{"compound": "gas-phase DEA reaction C2F5I + e⁻ → CF3CFI⁻ + F", "system": "parent molecule: pentafluoroiodoethane", "method": "B2GP-PLYP-D3(BJ)//ωB97X-D3(BJ)", "remark": "not checked against measurements", "0 K thermochemical threshold energy [eV]": 2.58}
{"compound": "O vacancy in a stack of orthorhombic Hf0.5Zr0.5O2 between W(001) electrodes", "system": "d = 1.9 Å from the electrode's outermost plane, interface 2, 1 W + 2 Zr coordination, 7.5×10¹³ cm^-2", "method": "LAK", "remark": "one site in one model; not checked against measurements", "defect formation energy at the electrode Fermi level, referenced to O2 molecules [eV]": 5.31, "energy cost of moving oxygen from this site to an interstitial site deep in the electrode (negative when favourable) [eV]": 5.31, "segregation energy of this site's O to the nearer interface (negative = segregation favored) [eV]": 0.40}
{"compound": "pair of neutral Rh and Os atoms in vacuum", "system": "lowest unrestricted SCF solution located", "method": "scalar-relativistic r2SCAN", "twice the total spin projection (2S_z) at 0.45 Å": 3, "twice the total spin projection (2S_z) at 0.5 Å": 3, "twice the total spin projection (2S_z) at 0.6 Å": 5, "twice the total spin projection (2S_z) at 0.7 Å": 5, "twice the total spin projection (2S_z) at 0.9 Å": 3, "twice the total spin projection (2S_z) at 1 Å": 3}
{"compound": "formation of OH* and adsorbed atomic carbon from COH* on silicon-terminated PtSi(011) in the b < a < c cell setting", "method": "harmonic transition-state theory on RPBE//rev-vdW-DF2", "remark": "the surface itself rearranges", "base-10 logarithm of the forward reaction rate constant in s⁻¹ at 200 °C": -3.3, "base-10 logarithm of the forward reaction rate constant in s⁻¹ at 300 °C": -0.5, "base-10 logarithm of the forward reaction rate constant in s⁻¹ at 400 °C": 1.5}
{"compound": "a-In–Ga–Zn–O with cation ratio In:Ga:Zn = 4:2:3", "system": "O atom (bonded to 2 In and 1 Zn; 3.53 Å from the defect) at an O vacancy (charge +2; the missing O was bonded to 2 In and 1 Zn; nearest metals Zn at 2.0 Å, In at 2.4 Å, In at 2.6 Å, In at 3.1 Å and Zn at 3.1 Å)", "method": "LAK on r2SCAN geometries", "remark": "such values missed their lab check; a learned potential made the glass", "C_Q(¹⁷O) [MHz]": 4.11}
{"compound": "alpha-quartz SiO2", "system": "point defect Nb_Si, net magnetization 1 μB (q = 0), 2 μB (q = -1)", "method": "HISS", "remark": "this method missed its lab check", "(-1/0) thermodynamic transition level above the valence band edge [eV]": 7.33, "(-1/0) thermodynamic transition level below the conduction band edge [eV]": 1.64}
{"compound": "w-AlN", "system": "point defect Si_Al, most favourable atomic arrangement for each defect charge", "method": "DFT (r2SCAN)", "remark": "not checked against measurements", "lowest principal value of the elastic dipole tensor for q = +1, EF = E_VBM (positive = expansive) [eV]": -8.0, "intermediate principal value of the force dipole tensor (elastic dipole, positive for dilation of the crystal) in the +1 charge state, EF at the valence band top [eV]": -8.0, "largest principal value of the elastic dipole tensor in charge state +1 with the Fermi level at the VBM (positive for lattice expansion) [eV]": 2.1}
{"compound": "zinc blende GeSi", "system": "point defect H_i, ordered host, 1×10²⁰ defects per cm³ in charge state +1, excluding free-carrier scattering", "method": "PBEsol (partly with r2SCAN force constants) + T-matrix and Boltzmann transport", "remark": "the same calculation in r2SCAN missed its lab check on dopants that give free carriers; the real, disordered material conducts heat much less well; rough, as an atom is too loosely held to be harmonic", "mean defect scattering rate of 0.5 THz phonons [ns⁻¹]": 0.0033, "mean defect scattering rate of 1 THz phonons [ns⁻¹]": 0.069, "mean defect scattering rate of 1.5 THz phonons [ns⁻¹]": 1.8, "mean defect scattering rate of 2 THz phonons [ns⁻¹]": 80, "mean defect scattering rate of 3 THz phonons [ns⁻¹]": 35, "mean defect scattering rate of 4 THz phonons [ns⁻¹]": 18}